Computed values

* adsorbate-free Ir(111), band of the rock of CH3 bonded to Si (mixed with the antisymmetric Si-C stretch of CH3 bonded to Si; the 2nd highest in wavenumber of 3 such; 2 modes per cell) at the reacting site before the step Cl* + SiMe3* → SiMe3Cl (earlier: SiMe3Cl dissociates at its bond to Cl), 1.0 nm² cell: PBEsol (remark: not checked against measurements) per-cell infrared absorption intensity for light polarized normal to the surface 0.0 km/mol
* NMe3 adsorbed on bare monoclinic HfO2(-111), coverage 0.76 per nm², intact: ωB97M-V//r²SCAN+rVV10 E_ad (negative values indicate attraction to the surface) -1.60 eV
* Me-amd adsorbed on Al/Ru-terminated RuAl(110), Me-amd: N,N'-dimethylacetamidinate: r²SCAN+rVV10//rev-vdW-DF2 (remark: the same calculation in rev-vdW-DF2 missed its lab check; the slab's lower magnetic state isn't used) formation energy (gas-phase references: CH4, NH3, H2) 3.30 eV
* A-type La2O3, substitutional Ge impurity at the La site neighboring a substitutional N impurity at the O site, charge +1, spin 1/2, on the O site with 4 La at a mean 2.39 Å, about C1 symmetry, nucleus: La with 6 O at 2.33 to 2.64 Å and 1 N at 3.26 Å, 3.26 Å from the atom with the most spin: PBEsol on HSE06 geometries (remark: this charge is never the stable one) atomic spin population (Voronoi partitioning) -0.001 electrons
* slab of Si(100)-(2×1) with each dimer atom capped by one H and HF subsequently added at an areal density of 3.4 nm⁻², recoil ejection of H from the surface, kick along the outward normal to the H atom, which has 1 H-Si bond to the surface and lies 1.92 Å below the highest atom, 1.18 nm² cell at 0 K, one trajectory after a recoil of 3.707 eV: r²SCAN molecular dynamics magnetic moment from the spin density inside the H's atomic spheres at a simulation time of 2.14 fs 0.00 μB, magnetic moment from the spin density inside the H's atomic spheres at a simulation time of 4.95 fs 0.00 μB, magnetic moment from the spin density inside the H's atomic spheres at a simulation time of 9.2 fs 0.32 μB, magnetic moment from the spin density inside the H's atomic spheres at a simulation time of 15.29 fs 0.36 μB, magnetic moment from the spin density inside the H's atomic spheres at a simulation time of 23.26 fs 0.38 μB
* reactant complex of the gas-phase reaction Ru(acac)2(CO) + C6H5OH → RuH(OC6H5)(acac)2(CO), singlet; second reactant: a molecular model of a phenolic hydroxyl; surface modeled: an oxidised carbon mask, or a resist; acac: acetylacetonate: ωB97X-D3(BJ) ΔS(298 K, 1 bar) relative to separated reactants -181.7 J/(mol K), Hirshfeld fragment charge (first reactant) -0.16 e
* ZnO, substitutional Ag impurity at the Zn site neighboring a substitutional Na impurity at the Zn site, charge -1, spin 1/2, about Cs symmetry: DD-PBE0 on HSE06 geometries (remark: sensitive to the k-mesh) spin population summed over all Ag atoms 0.43 electrons, spin population summed over all Na atoms 0.00 electrons, spin population summed over all O atoms 0.56 electrons, spin population summed over all Zn atoms 0.01 electrons
* TiO2 [P42/mnm], rutile-type structure, in shear on (010) along [001], other stresses relaxed: r²SCAN (remark: past the first instability in r2SCAN) energy increase ΔE relative to the unsheared crystal at 38.5% shear strain 504.5 meV atom⁻¹
* amorphous SiO2 surface model (OH coverage = 4.1 nm⁻²), band of the Si-O stretch of OH bonded to Si (mixed with the motion of the slab's own bonds; Si-O stretch of O bonded to Mo and Si; the lower in wavenumber of 2 such; 5 modes per cell) at the reacting site after the step O-H* + O-MoCl4* → (O)2MoCl3* + HCl (earlier: MoCl5 binds at O-H and loses Cl as HCl), 1.5 nm² cell: PBEsol (remark: one small patch, and a learned potential made the glass; another conformer than in r2SCAN+rVV10; the product may have lower forms) mean length of the bonds involved in the stretch 1.623 angstrom
* second TS in the aqueous Ge-Se bond-breaking reaction between HCl and the GeH2(OH)-SeGeH3 cluster model of GeSe, 3 further explicit waters, etchant at 1 mol/L, its parts already together, associative path; at this point: Ge-Se breaks: B3LYP-D4/C-PCM r(Ge–Se_leaving) 3.717 angstrom, absolute value of the imaginary frequency 46 1/cm
* a 2-atom Re cluster on Co(0001), lowest form found, unreacted with the surface: r²SCAN+rVV10 (remark: this method missed its lab check) cluster binding energy per atom vs. separated adatoms on the surface (positive = bound) 0.80 eV, reaction energy for cluster(N) → cluster(N−1) + isolated adatom, all adsorbed 1.60 eV, energy per atom relative to the bulk metal 2.84 eV, binding energy per atom relative to free atoms (positive = bound) 5.12 eV
* VN [P-6m2], substitutional Cd impurity at the vanadium site: r²SCAN (remark: not checked against measurements; a structure wasn't relaxed in its final electronic state) solution energy of Cd relative to bulk Cd and bulk V 7.10 eV